formula	system	method	remark	result
gaseous ScH2(OH)	name: dihydrido(hydroxo)scandium	r²SCAN-D4//ωB97X-D3(BJ)	not checked against measurements	vertical ionization energy 9.17 eV; adiabatic ionization energy (the cation is rearranged) 7.02 eV; vertical electron affinity 0.53 eV; adiabatic electron affinity 0.76 eV; anion vertical detachment energy 0.96 eV
gaseous ZnBr	name: zinc monobromide	r²SCAN-D4//ωB97X-D3(BJ)	not checked against measurements	vertical ionization energy 8.99 eV; adiabatic ionization energy 8.89 eV; vertical electron affinity 1.90 eV; adiabatic electron affinity 2.12 eV; anion vertical detachment energy 2.57 eV
gaseous InEt	name: ethylindium	PBE0-D3(BJ)//ωB97X-D3(BJ)	not checked against measurements	vertical ionization energy 7.11 eV; adiabatic ionization energy 6.83 eV; vertical electron affinity 0.22 eV
gaseous SiF4(NH3)	name: amminetetrafluorosilicon	B2GP-PLYP-D3(BJ)//ωB97X-D3(BJ)	not checked against measurements	vertical ionization energy 13.16 eV; adiabatic ionization energy (the cation is in loosely held pieces) 9.97 eV
gaseous AlMe(hfac)	name: (hexafluoroacetylacetonato)(methyl)aluminium	B2GP-PLYP-D3(BJ)//ωB97X-D3(BJ)	not checked against measurements	vertical ionization energy 7.31 eV; adiabatic ionization energy 6.89 eV; vertical electron affinity 0.96 eV
gaseous AlHMe2	name: hydridodimethylaluminium (DMAH)	B2GP-PLYP-D3(BJ)//ωB97X-D3(BJ)	-	vertical ionization energy 10.02 eV; adiabatic ionization energy 9.14 eV
gaseous Zn(CH2tBu)Cl	name: chloro(neopentyl)zinc	ωB97M-V//ωB97X-D3(BJ)	-	vertical ionization energy 9.97 eV
gaseous SnClBr2	name: dibromochlorotin	r²SCAN-D4//ωB97X-D3(BJ)	not checked against measurements	vertical ionization energy 9.19 eV; adiabatic ionization energy 8.47 eV; vertical electron affinity 3.17 eV; adiabatic electron affinity 3.92 eV; anion vertical detachment energy 4.24 eV